First-principles data

## strontium lanthanum niobium oxide (Sr2La3Nb3O14) [C2, no. 5]
DFT (r2SCAN) results
density: 5.68 g/cm³
energy above competing phases: 24 meV/atom
cohesive energy: 6.74 eV/atom